DFT results

Within LAK on r²SCAN geometries, a Ga atom (bonded to 5 O; 3.52 Å from the defect) at an O vacancy (charge +2; the missing O was bonded to 1 In, 2 Ga and 1 Zn; nearest metals Ga at 1.9 Å, Zn at 2.2 Å, In at 2.3 Å, Ga at 2.4 Å and Ga at 3.5 Å) in amorphous In-Ga-Zn oxide (In:Ga:Zn = 1:4:1) (remark: such values missed their lab check; a learned potential made the glass; includes a lasting rearrangement of the glass) is found to have a ⁷¹Ga QCC (C_Q) of 24.5 MHz.
Within LAK on r²SCAN geometries, a Ga atom (bonded to 4 O; to 5 O without the defect; 2.17 Å from the defect) at an O vacancy (charge +2; the missing O was bonded to 1 In, 1 Ga and 2 Zn; nearest metals Ga at 2.2 Å, Zn at 2.2 Å, Zn at 2.3 Å, In at 2.5 Å and Zn at 2.9 Å) in amorphous mixed oxide of indium, gallium and zinc in the atomic proportions 1:3:6 (remark: such values missed their lab check; a learned potential made the glass) is found to have a ⁷¹Ga QCC (C_Q) of 20.9 MHz.
A Ga atom (bonded to 4 O; 3.07 Å from the defect) at an O vacancy holding two H (charge 0; as two H on metals; the missing O was bonded to 2 In, 1 Ga and 1 Zn; nearest metals In at 2.0 Å, In at 2.2 Å, Ga at 2.3 Å, Zn at 2.8 Å and Ga at 3.3 Å) in amorphous mixed oxide of indium, gallium and zinc in the atomic proportions 3:1:2 was studied in LAK on r²SCAN geometries (remark: such values missed their lab check; a learned potential made the glass; includes a lasting rearrangement of the glass), where its ⁷¹Ga QCC (C_Q) equals 22.7 MHz.
A Ga atom (with a share of the trapped electrons; neighbours O at 1.88, 1.88 and 2.00 Å; nearest metal In at 2.67 Å; 1.7 Å from the defect) at an O vacancy holding one H (charge -1; as H on metal; the missing O was bonded to 3 In and 1 Ga; nearest metals Ga at 1.7 Å, In at 1.9 Å, In at 2.4 Å, In at 2.5 Å and In at 3.6 Å) in a-In-Ga-O (cation ratio In:Ga = 3:1) was studied in HSE06 on r²SCAN geometries (remark: such values missed their lab check; a learned potential made the glass; it may ionize in a larger cell; metals trap two of the electrons, and in HSE06 such forms are almost never as stable as charge +1; the sign means little, as η is near 1), where its ⁷¹Ga QCC (C_Q) equals -23.7 MHz and its EFG asymmetry parameter η equals 0.97.
A Ga atom (bonded to 4 O; 3.79 Å from the defect) at an O vacancy (charge +2; the missing O was bonded to 1 In and 2 Ga; nearest metals Ga at 1.8 Å, In at 2.1 Å, Ga at 2.6 Å, Ga at 3.2 Å and In at 3.3 Å) in a-In-Ga-O (cation ratio In:Ga = 1:2) was studied in LAK on r²SCAN geometries (remark: such values missed their lab check; a learned potential made the glass; includes a lasting rearrangement of the glass), where its ⁷¹Ga QCC (C_Q) equals 10.0 MHz.
A Ga atom (bonded to 4 O; 3.00 Å from the defect) at interstitial H (charge -1; as H on metal; nearest metals Ga at 1.6 Å, Ga at 2.3 Å, Ga at 2.4 Å, Ga at 2.8 Å and Ga at 3.0 Å) in amorphous In-Ga oxide (In:Ga = 1:5) was studied in LAK on r²SCAN geometries (remark: such values missed their lab check; a learned potential made the glass; usually not the lowest form at this charge), where its ⁷¹Ga QCC (C_Q) equals -20.2 MHz.
Within r²SCAN, a Ga atom (bonded to 5 O; 3.81 Å from the defect) at an O vacancy holding one H (charge +1; as H on metal; the missing O was bonded to 2 Ga and 1 Zn; nearest metals Ga at 1.6 Å, Zn at 1.9 Å, Ga at 2.1 Å, Zn at 3.4 Å and Zn at 3.7 Å) in a-Ga-Zn-O (cation ratio Ga:Zn = 2:1) (remark: such values missed their lab check; a learned potential made the glass) is found to have a ⁷¹Ga QCC (C_Q) of 16.7 MHz and an EFG asymmetry parameter η of 0.58.
A Ga atom (bonded to 4 O at 1.83 to 1.87 Å) in a-Ga-Zn-O (cation ratio Ga:Zn = 1:2) (no defects, quench #7) was studied in HSE06 on r²SCAN geometries (remark: such values missed their lab check; a learned potential made the glass), where its ⁷¹Ga QCC (C_Q) equals -7.5 MHz.
Within r²SCAN, a Ga atom (bonded to 4 O at 1.84 to 1.91 Å) in amorphous mixed oxide of indium, gallium and zinc in the atomic proportions 2:3:1 (no defects, quench #7) (remark: such values missed their lab check; a learned potential made the glass; the sign means little, as η is near 1) is found to have a ⁷¹Ga QCC (C_Q) of -17.9 MHz and an EFG asymmetry parameter η of 0.90.
Within r²SCAN, a Ga atom (bonded to 5 O; 3.99 Å from the defect) at an O vacancy (charge 0; the missing O was bonded to 3 Ga; nearest metals Ga at 1.4 Å, Ga at 1.5 Å, Ga at 2.3 Å, Ga at 3.3 Å and Ga at 3.3 Å) in amorphous Ga2O3 (remark: such values missed their lab check; a learned potential made the glass) is found to have a ⁷¹Ga QCC (C_Q) of -13.7 MHz and an EFG asymmetry parameter η of 0.80.
Within LAK on r²SCAN geometries, a Ga atom (bonded to 5 O; 3.04 Å from the defect) at interstitial H (charge -1; as H on metal; nearest metals Ga at 1.7 Å, In at 1.9 Å, Ga at 3.0 Å, In at 3.2 Å and In at 3.4 Å) in amorphous In-Ga oxide (In:Ga = 2:1) (remark: such values missed their lab check; a learned potential made the glass; the structure isn't a minimum in HSE06; usually not the lowest form at this charge) is found to have a ⁷¹Ga QCC (C_Q) of -21.9 MHz.
A Ga atom (bonded to 4 O; 3.48 Å from the defect) at interstitial H (charge +1; as a hydroxyl; nearest metals Ga at 2.3 Å, Zn at 2.4 Å, Zn at 2.5 Å, Zn at 2.7 Å and Ga at 2.9 Å) in amorphous In-Ga-Zn oxide (In:Ga:Zn = 1:3:2) was studied in HSE06 on r²SCAN geometries (remark: such values missed their lab check; a learned potential made the glass; includes a lasting rearrangement of the glass), where its ⁷¹Ga QCC (C_Q) equals 16.3 MHz.